crystal, system, theory, remark, result
α-cristobalite SiO2(101) slab with 4.9 Si-H terminations per nm² of surface, "bis(ethylbenzene)molybdenum adsorbed, A = 1.63 nm² per cell", transition-state theory on r2SCAN+rVV10, not checked against measurements, base-10 logarithm of the rate constant for desorption of the intact molecule in s⁻¹ at 150 °C 12.3
"amorphous WO3 with 4.1 OH per nm² (a model of tungsten's native oxide), carrying the product of O-H* + Ru(C6H6)(chd) → O-Ru(C6H6)(chd·H)*", "H2 adsorbed, 1.46 nm² cell", transition-state theory on rev-vdW-DF2//r2SCAN+rVV10, not checked against measurements; one patch of a glass that a learned potential made, base-10 logarithm of the rate constant for desorption of the intact molecule in s⁻¹ at 150 °C 12.1; base-10 logarithm of the rate constant for desorption of the intact molecule in s⁻¹ at 250 °C 12.1; base-10 logarithm of the rate constant for desorption of the intact molecule in s⁻¹ at 350 °C 12.1; base-10 logarithm of the rate constant for desorption of the intact molecule in s⁻¹ at 450 °C 12.1
clean Cu(111), "tetrakis(dimethylamido)hafnium adsorbed on a full inhibitor layer of butanoic acid (bound by nPrCOOH → C4H7O2* + ½ H2; 6.1 per nm²), A = 1.48 nm² per cell", transition-state theory on optB88-vdW//r2SCAN+rVV10, not checked against measurements; with estimated vibrations, base-10 logarithm of the rate constant for desorption of the intact molecule in s⁻¹ at 150 °C 11.1; base-10 logarithm of the rate constant for desorption of the intact molecule in s⁻¹ at 250 °C 12.6
Ru(0001) with O adatoms occupying 25% of the hcp hollow sites in a (2×2) array, "tetrakis(dimethylamido)hafnium adsorbed on a full inhibitor layer of aniline (bound by aniline → C6H6N* + ½ H2; 4.0 per nm²), A = 1.76 nm² per cell", transition-state theory on optB88-vdW//r2SCAN+rVV10, not checked against measurements; with estimated vibrations, base-10 logarithm of the rate constant for desorption of the intact molecule in s⁻¹ at 150 °C 9.9; base-10 logarithm of the rate constant for desorption of the intact molecule in s⁻¹ at 250 °C 11.7; base-10 logarithm of the rate constant for desorption of the intact molecule in s⁻¹ at 350 °C 12.9
amorphous HfO2 with adsorbed O-MoH(C5H5)2* (OH density 6.7 per nm²) from the reaction of molybdenocene dihydride with O-H* that releases H2, "H2 adsorbed, A = 1.19 nm² per cell", transition-state theory on optB88-vdW//r2SCAN+rVV10, not checked against measurements; one patch of a glass that a learned potential made; the reference surface relaxed to a lower form, base-10 logarithm of the rate constant for desorption of the intact molecule in s⁻¹ at 150 °C 12.7; base-10 logarithm of the rate constant for desorption of the intact molecule in s⁻¹ at 250 °C 12.8; base-10 logarithm of the rate constant for desorption of the intact molecule in s⁻¹ at 350 °C 12.9; base-10 logarithm of the rate constant for desorption of the intact molecule in s⁻¹ at 450 °C 12.9
H/4H-SiC(0001) (one H on every first-layer Si), "tetrakis(ethylmethylamido)hafnium adsorbed, A = 1.56 nm² per cell", transition-state theory on r2SCAN+rVV10, not checked against measurements; on the hexagonally stacked one of this polytype's two terraces, base-10 logarithm of the rate constant for desorption of the intact molecule in s⁻¹ at 150 °C 12.4
"Si(100)-(2×1), with one H on each dimer atom, carrying the product of Mo(PhEt)2 → Mo(PhEt)* + PhEt (with further changes of bonds)", "H2 adsorbed, A = 1.18 nm² per cell", transition-state theory on ωB97M-V//r2SCAN+rVV10, not checked against measurements; the precursor's own reaction is doubtful, base-10 logarithm of the rate constant for desorption of the intact molecule in s⁻¹ at 150 °C 12.9; base-10 logarithm of the rate constant for desorption of the intact molecule in s⁻¹ at 250 °C 13.0; base-10 logarithm of the rate constant for desorption of the intact molecule in s⁻¹ at 350 °C 13.0; base-10 logarithm of the rate constant for desorption of the intact molecule in s⁻¹ at 450 °C 13.0
bare TiN(100), "Mo(CO)6 adsorbed on a full inhibitor layer of acetylacetone (enol) (bound by Hacac → C5H7O2* + ½ H2; 3.4 per nm²), less one molecule per cell,, 1.78 nm² cell", transition-state theory on optB88-vdW//r2SCAN+rVV10, not checked against measurements; with estimated vibrations, base-10 logarithm of the rate constant for desorption of the intact molecule in s⁻¹ at 150 °C 11.5; base-10 logarithm of the rate constant for desorption of the intact molecule in s⁻¹ at 250 °C 12.5; base-10 logarithm of the rate constant for desorption of the intact molecule in s⁻¹ at 350 °C 13.1
clean W(110), "(tert-butylimido)tris(dimethylamido)tantalum adsorbed on a full inhibitor layer of butanethiol (bound by BuSH → C4H9S* + ½ H2; 6.1 per nm²), A = 1.48 nm² per cell", transition-state theory on optB88-vdW//r2SCAN+rVV10, not checked against measurements; with estimated vibrations, base-10 logarithm of the rate constant for desorption of the intact molecule in s⁻¹ at 150 °C 11.5
"β-Si3N4(0001) with 6.0 OH and 6.0 NH per nm², carrying the product of Ru(chd)(CO)3 → Ru(chd)(CO)2* + CO", "H2 adsorbed, A = 1.50 nm² per cell", transition-state theory on r2SCAN+rVV10, not checked against measurements; the reference surface relaxed to a lower form; the slab has a lower form, base-10 logarithm of the rate constant for desorption of the intact molecule in s⁻¹ at 350 °C 13.0; base-10 logarithm of the rate constant for desorption of the intact molecule in s⁻¹ at 450 °C 13.0
a-Al2O3 slab with 7.2 surface OH per nm², "MoOF4 adsorbed on a full inhibitor layer of acetylacetone (enol) (bound by Hacac + OH* → C5H7O2* + H2O; 3.6 per nm²), less one molecule per cell,, A = 1.11 nm² per cell", transition-state theory on r2SCAN+rVV10, not checked against measurements; one patch of a glass that a learned potential made; the slab has a lower form; with estimated vibrations, base-10 logarithm of the rate constant for desorption of the intact molecule in s⁻¹ at 250 °C 5.9; base-10 logarithm of the rate constant for desorption of the intact molecule in s⁻¹ at 400 °C 8.6; base-10 logarithm of the rate constant for desorption of the intact molecule in s⁻¹ at 550 °C 10.2
"clean NiSi(010) (Pnma setting, b the shortest axis)", "bis(ethylcyclopentadienyl)ruthenium adsorbed on a full inhibitor layer of butanethiol (bound by BuSH → C4H9S* + H*; 4.4 per nm²), less one molecule per cell,, A = 1.13 nm² per cell", transition-state theory on optB88-vdW//r2SCAN+rVV10, not checked against measurements; a better pose may have been missed; the reference layer relaxed to a lower form; the slab has a lower form; with estimated vibrations, base-10 logarithm of the rate constant for desorption of the intact molecule in s⁻¹ at 150 °C 9.4; base-10 logarithm of the rate constant for desorption of the intact molecule in s⁻¹ at 250 °C 11.1; base-10 logarithm of the rate constant for desorption of the intact molecule in s⁻¹ at 350 °C 12.3
OH-terminated wurtzite ZnO(0001) with a bridging hydroxyl density of 5.6 nm⁻², "HfCl4 adsorbed on a full inhibitor layer of (dimethylamino)trimethylsilane (bound by SiMe3(NMe2) + H* → SiC3H9* + C2H7N; 2.8 per nm²), A = 1.44 nm² per cell", transition-state theory on optB88-vdW//r2SCAN+rVV10, not checked against measurements; it binds more strongly between the inhibitors; rates may be too high at low temperature; the polar slab has an unscreened field; with estimated vibrations, base-10 logarithm of the rate constant for desorption of the intact molecule in s⁻¹ at 150 °C 12.5
OH-terminated a-MoO3 (4.1 OH/nm²) as a model for molybdenum native oxide, "H2 adsorbed on a full inhibitor layer of ethanol (bound by EtOH + OH* → C2H5O* + H2O; 3.4 per nm²), A = 1.46 nm² per cell", transition-state theory on ωB97M-V//r2SCAN+rVV10, r2SCAN+rVV10 missed its lab check on layers' densities and losses; one patch of a glass that a learned potential made, base-10 logarithm of the rate constant for desorption of the intact molecule in s⁻¹ at 150 °C 12.7; base-10 logarithm of the rate constant for desorption of the intact molecule in s⁻¹ at 250 °C 13.0; base-10 logarithm of the rate constant for desorption of the intact molecule in s⁻¹ at 350 °C 13.1; base-10 logarithm of the rate constant for desorption of the intact molecule in s⁻¹ at 450 °C 13.2
"OH-terminated disordered RuO2 layer on Ru(0001) at 3.8 OH/nm², modelling native ruthenium oxide", "tetrakis(dimethylamido)hafnium adsorbed on a full inhibitor layer of butanethiol (bound by BuSH + OH* → C4H9S* + H2O; 3.8 per nm²), A = 1.57 nm² per cell", transition-state theory on rev-vdW-DF2//r2SCAN+rVV10, not checked against measurements; its electronic state is in doubt; one patch of a glass that a learned potential made; with estimated vibrations, base-10 logarithm of the rate constant for desorption of the intact molecule in s⁻¹ at 150 °C 11.7
"hydroxylated (-111) surface of monoclinic ZrO2, with 4.5 bridging OH groups per nm²", "H2 adsorbed on a full inhibitor layer of ethanol (bound by EtOH + OH* → C2H5O* + H2O; 4.5 per nm²), A = 1.33 nm² per cell", transition-state theory on ωB97M-V//r2SCAN+rVV10, r2SCAN+rVV10 missed its lab check on layers' densities and losses, base-10 logarithm of the rate constant for desorption of the intact molecule in s⁻¹ at 150 °C 12.8; base-10 logarithm of the rate constant for desorption of the intact molecule in s⁻¹ at 250 °C 12.9; base-10 logarithm of the rate constant for desorption of the intact molecule in s⁻¹ at 350 °C 13.0; base-10 logarithm of the rate constant for desorption of the intact molecule in s⁻¹ at 450 °C 13.1